Simulation summary

- RhNb [P21/m, No. 11], (110)-oriented surface, slab thickness = 9.5 Å: DFT-LDA density of electronic states g(E) within roughly 0.2 eV on either side of the Fermi level 0.971 states/eV per atom
- TaZr4N4 [I4/m, No. 87], (001)-oriented surface, slab thickness = 6.9 Å: DFT (PBEsol) workfunction 3.09 eV
- CsO3 [P21/c]: DFT-LDA (remark: doubtful: it includes the strain energy of another functional's geometry) formation energy per atom -0.90 eV per atom
- CuPd7As2 [I4/mmm, No. 139], Ge(As) center, site fraction 1/6: PET-OMat-S (machine-learned potential) substitution energy E_sub -0.31 eV
- Mn3FeCoPd2Ni [C2/m]: r2SCAN meta-GGA density of electronic states g(E) within roughly 0.4 eV on either side of the Fermi level 0.510 states/eV per atom, spin polarisation near the Fermi level -45.67 %, max. atomic spin moment ms 3.897 μB
- AgBO2 (silver metaborate) [C2/m, No. 12]: PBEsol+D3(BJ) theoretical widest gap in the density of states around EF 1.692 eV, theoretical HOMO-LUMO gap 1.692 eV
- ZnLiNaTe2 [P3m1, No. 156], (11-20)-oriented surface, slab thickness = 8.8 Å: DFT-LDA E_vac − E_CBM 3.49 eV
- CrNb5 [Cmmm, No. 65]: r2SCAN+rVV10 theoretical band gap 0.00 eV
- MgAg3Ga3 [R-3]: PET-OMat-S (machine-learned potential) formation energy per atom -0.06 eV per atom
- InSiTe3, Ge substituting for In in a sheet, 1 in 6: sX-LDA (remark: doubtful: the run may have ended in a false, metastable or unconverged electronic or spin state) IP 5.46 eV
- WTaN [P31m, No. 157], (10-10)-oriented surface, slab thickness = 18.0 Å: optB88-vdW workfunction 4.45 eV
- Sn2TaZrS8 [P2/m, No. 10], neutral Sn(i) center, periodic cell with 24 atoms: HSE06+D3(BJ) density of electronic states g(E) within roughly 0.4 eV on either side of the Fermi level 0.191 states/eV per atom